First-principles data

OH-covered m-HfO<sub>2</sub>(-111) (terminal hydroxyls: 2.3 nm⁻², bridging hydroxyls: 2.3 nm⁻²), reaction O-H* + RuO4 → O-RuO3(OH)*, 1.31 nm² supercell, gas pressure 10 Pa
functional: transition-state theory on ωB97M-V//r2SCAN+rVV10
remark: r2SCAN+rVV10 missed its lab check on sticking probabilities; a lower path may exist; its electronic state is in doubt; the adsorbed and transition states count from slightly different forms of the surface; the reference surface relaxed to a lower form; the surface rearranged as it relaxed
E<sub>a</sub>(from adsorbed state, 250 °C) in the Arrhenius rate law: 1.22 eV
log10 of the first-order rate constant for reaction of the adsorbed species, in s⁻¹, at 250 °C: 1.4
log10 of the site-normalized forward reaction rate in s⁻¹ at 250 °C, treating the reaction as irreversible: -2.3

clean W(110) surface, reaction HfCl4 → HfCl3* + Cl* at a full inhibitor layer of butylsilane (bound by SiH3(nBu) → SiC4H11* + ½ H2; 4.7 per nm²), 1.48 nm² supercell, gas pressure 10 Pa
functional: transition-state theory on optB88-vdW//r2SCAN+rVV10
remark: not checked against measurements; from a constrained structure, not a true saddle; other bonds change too; the top may be a constrained point on the way into the layer; with estimated vibrations
E<sub>a</sub>(from adsorbed state, 250 °C) in the Arrhenius rate law: 1.52 eV
log10 of the first-order rate constant for reaction of the adsorbed species, in s⁻¹, at 250 °C: -3.0
log10 of the reverse rate constant in s⁻¹ at 250 °C: 7.3
log10 of the site-normalized forward reaction rate in s⁻¹ at 250 °C, treating the reaction as irreversible: -11.7

clean Ru(0001) surface, reaction HfCp2Me2 → C12H15Hf* + H* (by C-H scission; HfCp2Me2 = bis(cyclopentadienyl)dimethylhafnium) at a full inhibitor layer of trimethoxy(propyl)silane (bound by Si(nPr)(OMe)3 → SiC6H15O3* + ½ H2; 1.9 per nm²), 1.57 nm² supercell, gas pressure 10 Pa
functional: transition-state theory on optB88-vdW//r2SCAN+rVV10
remark: not checked against measurements; an unconfirmed saddle; the inhibitors move aside, over an unknown barrier; with estimated vibrations
E<sub>a</sub>(from adsorbed state, 250 °C) in the Arrhenius rate law: 1.31 eV
log10 of the first-order rate constant for reaction of the adsorbed species, in s⁻¹, at 250 °C: -2.0
log10 of the reverse rate constant in s⁻¹ at 250 °C: 4.6
log10 γ (γ = reaction probability per collision) at 250 °C: -12.8

pristine (100) surface of TiN, reaction [C6H6N]* + ZnEt2 → Et* + [C6H6N]ZnEt (ZnEt2 = diethylzinc) at a full inhibitor layer of aniline (bound by aniline → C6H6N* + ½ H2; 4.5 per nm²), 1.78 nm² supercell, gas pressure 10 Pa
functional: transition-state theory on optB88-vdW//r2SCAN+rVV10
remark: not checked against measurements; from a constrained structure, not a true saddle; with estimated vibrations
E<sub>a</sub>(from adsorbed state, 250 °C) in the Arrhenius rate law: 2.17 eV
log10 of the first-order rate constant for reaction of the adsorbed species, in s⁻¹, at 250 °C: -7.6
log10 of the reverse rate constant in s⁻¹ at 250 °C: 12.6
log10 γ (γ = reaction probability per collision) at 250 °C: -20.3

non-crystalline SiO<sub>2</sub> with 4.1 surface OH groups per square nanometer, reaction O-H* + MoO2Cl2 → O-MoO2Cl* + HCl at a full inhibitor layer of benzoic acid (bound by PhCOOH + OH* → C7H5O2* + H2O; 3.4 per nm²), less one molecule per cell,, 1.45 nm² supercell, gas pressure 10 Pa
functional: transition-state theory on ωB97M-V//r2SCAN+rVV10
remark: not checked against measurements; one patch of a glass that a learned potential made; the slab has a lower form; with estimated vibrations
E<sub>a</sub>(from adsorbed state, 400 °C) in the Arrhenius rate law: 1.03 eV

clean Cu(111) surface, reaction [C3H7O]* + Hf(NMe2)4 → NMe2* + [C3H7O]Hf(NMe2)3 (Hf(NMe2)4 = tetrakis(dimethylamido)hafnium) at a full inhibitor layer of isopropanol (bound by iPrOH → C3H7O* + ½ H2; 3.4 per nm²), less one molecule per cell,, 1.48 nm² supercell, gas pressure 10 Pa
functional: transition-state theory on rev-vdW-DF2//r2SCAN+rVV10
remark: not checked against measurements; from a constrained structure, not a true saddle; the products lie above the transition state; the top may be a constrained point on the way into the layer; with estimated vibrations
E<sub>a</sub>(from adsorbed state, 250 °C) in the Arrhenius rate law: 0.88 eV
log10 of the first-order rate constant for reaction of the adsorbed species, in s⁻¹, at 250 °C: 1.4
log10 of the reverse rate constant in s⁻¹ at 250 °C: 3.4
log10 γ (γ = reaction probability per collision) at 250 °C: -11.3

clean Co(0001) surface, reaction Ru(PhEt)(Et-chd) → Ru(Et-chd)* + PhEt* (Ru(PhEt)(Et-chd) = (1-ethyl-1,4-cyclohexadiene)(ethylbenzene)ruthenium), 1.47 nm² supercell, gas pressure 10 Pa
functional: transition-state theory on r2SCAN+rVV10
remark: this method missed its lab check on sticking probabilities; from a constrained structure, not a true saddle; the adsorbed molecule has a nearly broken bond; with estimated vibrations
E<sub>a</sub>(from adsorbed state, 250 °C) in the Arrhenius rate law: 0.29 eV
log10(ν / s⁻¹) of the reaction out of the adsorbed state at 250 °C: 14.7
log10 of the first-order rate constant for reaction of the adsorbed species, in s⁻¹, at 250 °C: 11.9

amorphous WO3 with 4.1 OH per nm² (a model of tungsten's native oxide), carrying the product of O-H* + Ru(dmbd)(CO)3 → O-Ru(CO)3(dmbd·H)*, reaction Ru(CO)3(dmbd·H)* + H2 → RuH(CO)3* + dmbd·H2, 1.46 nm² supercell, gas pressure 10 Pa
functional: transition-state theory on rev-vdW-DF2//r2SCAN+rVV10
remark: not checked against measurements; a higher saddle may lie on the way; one patch of a glass that a learned potential made
E<sub>a</sub>(from adsorbed state, 250 °C) in the Arrhenius rate law: 1.16 eV
log10 of the first-order rate constant for reaction of the adsorbed species, in s⁻¹, at 250 °C: 1.0
log10 of the reverse rate constant in s⁻¹ at 250 °C: 7.1
log10 γ (γ = reaction probability per collision) at 250 °C: -11.9